First-principles data

[HSEsol] Sr2ZrTiN4 (P4/nmm): net moment = 0.00 μB/atom
[r2SCAN meta-GGA] Co2AlSi3 (Pn-3m), (1 1 1)-oriented surface, slab: large: adsorption energy of H2O by r2SCAN = -0.92 eV